DFT results

With r2SCAN+rVV10, we obtain for Cs2GeTeS2 (#12) a theoretical electronic band gap of 1.92 eV.

Calculations on Sr2Pt2Ge (#43) with DFT (r2SCAN) yield an elastic shear modulus of 29.6 GPa, a tensile modulus of 77.8 GPa, a Poisson ratio (ν) of 0.31, a density ρ of 8.95 g/cm^3, a bulk modulus B of 69.1 GPa and an elastic anisotropy index Aᵁ of 0.14.

Calculations on C17H14ClCuN5O2 (#2) with r2SCAN+rVV10 yield a Cu 3d PDOS per atom integrated over occupied states of 9.3, an occupied Cu 3d band center relative to the valence band maximum of -2.76 eV, a C 2p PDOS per atom integrated over occupied states of 2.6, an occupied C 2p band center relative to the valence band maximum of -5.54 eV, an O 2p PDOS per atom integrated over occupied states of 4.6 and an occupied O 2p band center relative to the valence band maximum of -3.53 eV.

Calculations on Sr2HCl2F (#115) with DFT (r2SCAN) yield an in-plane (ab) electron effective mass of 0.48 m_e and a m_e* along c of 0.79 m_e.

With hybrid DFT (HSE06), we obtain for Rb3K5Cl8 (#166) a theoretical electronic band gap of 6.47 eV.

Calculations on Sc5Ta (#38) with DFT (r2SCAN) yield a Sc 3d PDOS per atom integrated over occupied states of 1.9, a centroid of the occupied Sc 3d PDOS (E_F = 0) of -0.99 eV, a Ta 5d PDOS per atom integrated over occupied states of 4.1 and a centroid of the occupied Ta 5d PDOS (E_F = 0) of -1.24 eV.

Calculations on CsMnPO3F3 (#4) with r2SCAN+U yield a theoretical direct gap E_g^dir of 2.20 eV.

With DFT (r2SCAN), we obtain for Mg5ZnIn2 (#194) an unscreened free-carrier plasma energy ħω_p of 4.79 eV, an unscreened plasma energy (minimum over polarisation directions) of 3.96 eV, a lowest-energy plasmon of 11.25 eV, a negative of the ratio of the real to the imaginary part of the permittivity at 633 nm of 0.41, an α_s (opaque sample) of 29 % and a visible light transmittance of a 10 nm film of 9 %.

Calculations on Ca3PtZn8 (#166) with DFT (r2SCAN) yield an average imaginary part of the interband relative permittivity (800–2500 nm) of 48.

With hybrid DFT (HSE06), we obtain for NaY(SeO3)2 (#33) a theoretical electronic band gap of 5.69 eV.

With r2SCAN+rVV10, we obtain for C12H8N4Nd2O14 (C2/c) a m_e* at 9° from c of 8.6 m_e, a conduction-band effective mass 9° off the bc-plane normal of 22 m_e and a m_e*[010] of 22 m_e.

Calculations on C28H28CuN14 (#2) with r2SCAN+rVV10 shifted to the HSE06 gap yield an E_onset (direct absorption, α = 1/μm) of 4.89 eV, a theoretical offset of the absorption onset above the band gap of 1.49 eV, an E_onset (direct absorption, α = 10/μm) of 6.01 eV, an α_direct at λ = 589 nm of 0.00 per μm and a maximum theoretical PV efficiency for a 0.5-micrometer-thick absorber (direct absorption only) of 0.1 %.

With r2SCAN+U, we obtain for TlMn3(CO3)4 (#155) a net magnetic moment μ of 0.70 Bohr magnetons per atom.

Calculations on Ca8AgZn2 (#12) with DFT (r2SCAN) yield a C11 of 34.1 GPa, a C12 of 16.5 GPa, a C13 of 17.6 GPa, a C22 of 41.5 GPa, a C23 of 19.1 GPa and a C33 of 38.6 GPa.

With DFT (r2SCAN), we obtain for TaO(PO4) (#9) a hole effective mass at 3° from [10−1] of 1.8 m_e, a hole effective mass at 3° from [101] of 4.7 m_e and an effective mass of holes in the b direction of 12 m_e.

Calculations on CaRhIrGa2 (#119) with DFT (r2SCAN) yield a N(E_F) of 0.23 per eV per atom.